Simulation summary

Crystal; Space group; Case; Method; K_0 [GPa]
trigonal SrCa₃Au₄; P3m1; -; GGA-PBEsol; 29
cubic InTi₄NiSe₈; F-43m; -; GGA-PBEsol; 87
cubic CsNa₂Sb; Fm-3m; -; MACE-MPA-0 (machine-learned potential); 16
Mn2Rh3Ge; P-3m1; -; r²SCAN; 196
rhombohedral MoAu₃; R-3m; -; MACE-MPA-0 (machine-learned potential); 150
rhombohedral Li₂Cd₂PSb; R3m; -; BEEF-vdW; 42
tetragonal PtCo₃Al₄; P4/mmm; -; MACE-MPA-0 (machine-learned potential); 193
Cd3Zn4Te7; Cm; -; r²SCAN; 45
cubic NiIn₄; Im-3m; -; r²SCAN; 68
ScRh4Al3; R-3m; on the lattice of ScRh4Ga3; GGA-PBEsol; 188
trigonal La₂NOCl; P3m1; cell parameters taken from Ac₂NOCl; GGA-PBEsol; 34
monoclinic WCo₂; C2/m; -; PET-OMat-S (machine-learned potential); 256
rhombohedral Hf₂PtSe₆; R-3; -; rev-vdW-DF2; 31
tetragonal Pt₄Fe₄Ga; I4/mmm; -; r²SCAN; 199
monoclinic Ba₂Os₃O₈; C2/m; -; PET-OMat-S (machine-learned potential); 104
Cd2SnS3; Immm; -; SevenNet-l3i5 (machine-learned potential); 65